We ran DD-PBE0 on HSE06 geometries on a Li atom occupying a Ga lattice site complexed with a Hf atom occupying a Ga lattice site in β-Ga2O3 (C2/m) (charge +1, spin 1, on the Ga site with 4 O at a mean 1.84 Å and the Ga site with 6 O at a mean 2.00 Å, about C1 symmetry, nucleus: Ga with 6 O at 1.92 to 2.09 Å, 2.02 Å from the atom with the most spin) (remark: the isotropic part lacks core polarization) and found that its Fermi contact term for ⁶⁹Ga is -31.6 MHz and its Ga-69 dipolar hyperfine constant A_dip (A∥ = A_iso + 2A_dip) is -0.31 MHz.
When a Zr atom occupying a Ga lattice site in zinc-blende GaAs (charge 0, spin 1/2, about D2 symmetry, nucleus: Ga with 4 As at 2.44 to 2.46 Å, 4.06 Å from the atom with the most spin, mean of 4 alike) is calculated with r2SCAN on HSE06 geometries (remark: another electronic state than HSE06's; the isotropic part lacks core polarization; in a test radical the isotropic part was over 25% off the all-electron value), the Fermi contact term for ⁶⁹Ga is 166 MHz and the Ga-69 dipolar hyperfine constant A_dip (A∥ = A_iso + 2A_dip) is 3.62 MHz.
When Fe on Ga's site next to P on N's site in wurtzite GaN (P63mc) (charge 0, spin 5/2, about C3v symmetry, nucleus: Ga with 4 N at 1.94 to 1.96 Å, 4.8 Å from the atom with the most spin) is calculated with HSE06 (remark: the isotropic part lacks core polarization), the Fermi contact term for ⁶⁹Ga is 2.43 MHz and the Ga-69 dipolar hyperfine constant A_dip (A∥ = A_iso + 2A_dip) is 0.44 MHz.